First-principles data

PBEsol run on YAg6Al4 (space group No. 187), Au_Ag (11-fold site), site fraction 1/18 finished: substitutional energy = -0.67 eV
rVV10 run on In6Ga2Se7S (space group No. 156), In_i (q = 0), relative to the pure elements, supercell of 48 atoms finished: energy of formation = 1.08 eV
SevenNet-0 (machine-learned potential) run on ScAgGe (space group P-6m2), Ga substituting for Ge, 1 in 12 (remark: doubtful: it relaxed to a cell whose proportions differ from the given one's by over 8%) finished: substitutional energy = 0.27 eV
HSE06 run on FrLiPo(100) (space group No. 129), 15.4 Å thick layer finished: E_vac − E_CBM = 2.19 eV